Crystal, System, Functional, Remark, Result
HfO2 (Pca2₁) doped with Si at 6.25% of the cation sublattice, "fully relaxed, single Hf30Si2O64 SQS", DFT (r2SCAN), -, "mean static dielectric constant at fixed strain 24.5; clamped static relative permittivity along a (long axis) 18.9; ε_22(0), electronic plus ionic, at fixed strain 27.1; polar-axis (c) static dielectric constant, strain-clamped 27.6"
clean (110)-oriented RuAl surface, "surface Ru atom (bonded to 6 Al and 4 Ru, and to S of the adsorbate; 0.1 Å above the adsorbate-free surface's top heavy atom) beside reacted MeSH (split into CH3S (on Ru) and H (on Ru)), adsorbed at an areal density of 1.00/nm²", r2SCAN ΔSCF on r2SCAN+rVV10 geometries, "its lab check passed, but had no case like this; its calibration, in a metal, may not carry over; other products may be lower", Fermi-referenced Ru 3d5/2 XPS binding energy calibrated to a single measured peak 279.00 eV
gas-phase electron-impact dissociative ionization Se(CF3) + e⁻ → Se⁺ + CF3 + 2e⁻, -, ωB97M-V//ωB97X-D3(BJ), not checked against measurements, thermodynamic threshold (T = 0 K) 12.39 eV
unsupported (100) nanosheet comprising 6 cationic layers of orthorhombic Pca21-HfO2, "polar axis along c, 3 H2O adsorbed on each surface per 25 Å² cell", r2SCAN+rVV10, the same calculation in HSE06 missed its lab check; some molecules are loosely bound and turn easily; sensitive to the arrangement of H; the k-mesh can miss a band edge, "IE from the bulk valence band edge (higher-E_vac face) 6.44 eV; IP (bulk VBM, lower-vacuum-level side) 6.40 eV"
gas-phase ion-pair formation e⁻ + Hf(OMe)2 → Hf(OMe)⁺ + OCH3⁻ + e⁻, -, B2GP-PLYP-D3(BJ)//ωB97X-D3(BJ), not checked against measurements, thermodynamic threshold (T = 0 K) 9.83 eV
non-crystalline In–Ga–Zn oxide with [In]:[Ga]:[Zn] = 2:3:1, "Zn atom (bonded to 4 O; 3.92 Å from the defect) at an O vacancy holding one H (charge -1; as H on metal; the missing O was bonded to 1 In, 2 Ga and 1 Zn; nearest metals Zn at 1.5 Å, Ga at 1.8 Å, Ga at 2.1 Å, Zn at 2.6 Å and In at 3.6 Å)", LAK on r2SCAN geometries, "such values missed their lab check; a learned potential made the glass; metals trap two of the electrons, and in HSE06 such forms are almost never as stable as charge +1", ⁶⁷Zn NMR quadrupolar coupling parameter C_Q 18.1 MHz
adsorbate-free (100) surface of Si0.5Ge0.5 with p(2×2)-ordered tilted dimers, "surface Ge atom (bonded to 3 Si, and to Al of the adsorbate; 0.3 Å below the adsorbate-free surface's top heavy atom) beside reacted AlEt3 (split into C4H10Al (on Ge) and C2H5 (on Si)), adsorbed at an areal density of 0.82/nm²", HSE06 ΔSCF on r2SCAN+rVV10 geometries, "its lab check passed, but had no case like this; one random arrangement of the alloy; a 3p hole stands in for the 3d one; other products may be lower", "Ge 3d5/2 binding energy (referenced to the vacuum level of the adsorbate-free surface, calibrated to one measured line) 33.79 eV; ΔBE(Ge 3d5/2) vs. the substrate peak -0.15 eV"
interstitial H near the interface of Hf0.5Zr0.5O2/SiO2 on Si(001), "6.5 Å into the Si from interface 1, the upper (001) face of Si against SiO2, bonded to 2 Si at charge +1, bonded to 1 Si at charge -1, Fermi level at the VBM of Si, against H2 molecules", hybrid DFT (HSE06), one site in one model; its depth differs with its charge; not checked against measurements, E_form(q = +1) 0.83 eV